## YBr3 (space group R-3), atomically thin sheet, layer number N = 1
rVV10 results
electron band mass: 1.17 m0

## Hf3Pd4 (space group R-3), Mn substituting for Hf, 1 in 12
DFT-HSE06 results
N(E) within ~0.4 eV of E_F: 0.447 states/eV per atom
degree of spin polarisation around E_F: 1.38 %
net spin magnetic moment per cell: 4.031 Bohr magnetons
largest atomic spin magnetic moment: 4.369 Bohr magnetons

## AgSCO3F3 (space group R-3), atomically thin sheet, 2L
r²SCAN+D3(BJ) results
cleaving energy: 0.12 J/m2

## Al2AgAu2Sr(11-20) surface (space group P-3m1), 8.8 Å thick film
HSE12s results
computed band gap E_g: 0.00 eV

## Pt3V12As (space group Pmmm)
vdW-DF3-opt1 results
remark: doubtful: the average over energy may be far from the value at the Fermi level itself, and can even change the other way
N(E) within ~0.4 eV of E_F: 1.150 states/eV per atom

## SiSn (space group Fmmm), neutral Sn-on-Si antisite, 48-atom cell, Si-rich
DFT-HSE06 results
remark: doubtful: it includes the strain energy of another functional's geometry
E_f: -0.68 eV

## NiPdCoMn (space group P42/mmc), cobalt-site gold (Au_Co), 1-in-8 replacement
DFT-PBEsol results
N(E) within ~0.4 eV of E_F: 1.209 states/eV per atom
degree of spin polarisation around E_F: -5.11 %
net spin magnetic moment per cell: 43.51 Bohr magnetons
largest atomic spin magnetic moment: 3.288 Bohr magnetons

## ordered Mg0.25Cd0.25Zn0.5Te (space group R3m)
DFT-r2SCAN results
electron band mass: 0.12 m0